Simulation summary

hafnium tantalum nitride (HfTa3N4) [#47]
functional: PBEsol
energy of formation: -1.3 eV per atom

HfPtZn4 intermetallic [#191]
functional: HSE06
remark: doubtful: it includes the strain energy of another functional's geometry
energy of formation: -0.4 eV per atom

magnesium zinc sulfide (Mg4ZnS5) [#119]
functional: PBEsol
energy of formation: -1.3 eV per atom

GePd4Si [#123]
functional: MACE-MPA-0 (machine-learned potential)
energy of formation: -0.5 eV per atom